DFT results

At the HSE06 level, Ag2BeSiTe4 [I-4] shows a theoretical Eg (direct) of 1.82 eV and a theoretical fundamental gap including spin–orbit effects of 1.50 eV.

According to HSE06, pyrochlore Y2Ti2O7 [Fd-3m] has a Nv*K* (electrons, HSE06) of 1.6, a minimum eigenvalue of the electron effective mass tensor at the HSE06 level of 1.12 mₑ, a HSE06 conduction-band effective mass in the heavy-mass direction of 1.12 mₑ, a HSE06 minimum direct CB1–CB2 splitting near the CBM of 0.00 eV, an assured n-type complexity factor calculated with the HSE06 hybrid functional of 1.6 and an assured electron DOS mass mde calculated with the HSE06 hybrid functional of 1.56 mₑ.

At the r2SCAN+rVV10 level, alpha-AgSO4 [C2/c, no. 15] shows a maximum atomic magnetic moment μ_max of 0.43 μ_B, a saturation magnetization of 0.00 T and an energetic preference for ferromagnetism over the lowest-lying alternative ordering of -55 meV per magnetic atom.

According to r2SCAN, Ga3VO7 [R3m, no. 160] has a theoretical density of 4.73 g/cm3, an energy relative to the most stable decomposition products of 22 meV per atom and a cohesive energy per atom of 5.21 eV atom⁻¹.